Calculated properties

| Compound | Symmetry | Method | Result |
|---|---|---|---|
| hexagonal ScPtP | P-62m | r2SCAN | plasma frequency 1.57 eV; rms Fermi velocity 3.55 ×10⁵ m/s; resistivity times mean free path 74.7 ×10⁻¹⁶ Ω m²; lowest plasma frequency 1.35 eV; highest plasma frequency 1.93 eV; resistivity times mean free path along best axis 52.8 ×10⁻¹⁶ Ω m² |
| SrLaCuSi3 | Fmmm | r2SCAN | mean Bader charge (Sr) 1.35 e; mean Bader charge (La) 1.48 e; mean Bader charge (Cu) -0.58 e; mean Bader charge (Si) -0.75 e |